| formula | symmetry | case | functional | remark | result |
|---|---|---|---|---|---|
| Sn<sub>2</sub>MnReO<sub>6</sub> | Fm-3m | - | CHGNet 0.3.0 (machine-learned potential) | without LO-TO splitting | highest phonon wavenumber at q = 0 (without LO–TO splitting) 750 cm^-1 |
| Li<sub>4</sub>HgP<sub>2</sub> | R-3m | - | MACE-MPA-0 (machine-learned potential) | - | frequency of the lowest Γ-point optical mode (negative values denote imaginary frequencies) 29.30 cm^-1 |
| InSH | Pm | uniaxial [001] strain of +2% | TPSSh | - | calculated bandgap energy 2.4 eV |
| Zn3Sb2 | C2/m | - | OFR2 | - | D(E) averaged from about 0.2 eV below to about 0.2 eV above E<sub>F</sub> 0.036 states/eV per atom |
| Ba4Al | I4/m | on the lattice of Ba4Ga | PET-OMAD-S (machine-learned potential) | - | C44 11.34 GPa; Voigt-Reuss-Hill Poisson ratio ν<sub>VRH</sub> 0.211; polycrystalline longitudinal elastic wave velocity v<sub>l</sub> 2.228 km/s; shear sound speed (polycrystalline) 1.348 km/s; elastic Debye temperature θ<sub>D</sub> 123.2 K |
| Ba<sub>4</sub>Sr<sub>3</sub>MgGe<sub>4</sub> | Pm | +1.5% (001) biaxial strain | DFT (r2SCAN) | - | cell volume per atom 35 Å^3/atom |
| Zr<sub>8</sub>Co<sub>3</sub>Cu | C222 | +0.5% (010) biaxial strain | EAM (force field) | - | cell volume per atom 18 Å^3/atom |
| Ta3Nb3W4Mo4 | Amm2 | Amm2 order with 67% unlike pairs | DFT (PBEsol) | - | enthalpy of formation -0.1 eV/atom |